orthorhombic LaAg₂ (Imma) | r2SCAN meta-GGA | plasma frequency ωp: 3.9 eV | root-mean-square Fermi velocity: 0.42 ×10⁶ m/s | DOS at EF summed over both spin channels: 0.81 per eV per atom | electron-phonon coupling strength: 0.57 | electron-phonon coupling parameter for transport: 0.59 | phonon energy at 50% of the integrated transport EPC strength λtr: 7.9 meV